Calculated properties

gaseous Ta(SiCl3)Cl4⁻, doublet, rearranged, anion of: tetrachloro(trichlorosilyl)tantalum by ωB97X-D3(BJ) -> Ta–Si separation 2.617 Å, Ta-Cl distance (min.) 2.311 Å